{"compound": "clean (001) face of TiSi₂ in the C54 structure", "system": "surface Ti atom (bonded to 8 Si, and to Br and Ti of the adsorbate; level with the adsorbate-free surface's top heavy atom; one of 2 alike) beside intact adsorbed TiBr4, surface concentration Γ = 0.64 nm⁻²", "method": "r2SCAN ΔSCF on r2SCAN+rVV10 geometries", "remark": "its lab check passed, but had no case like this; the thin slab distorts; the surface is metastable, as it has a lower form; partly dissociated, with a bond stretched by over 18%; its calibration, in a metal, may not carry over", "Ti 2p3/2 binding energy (referenced to the Fermi level, calibrated to one measured line) [eV]": 453.96}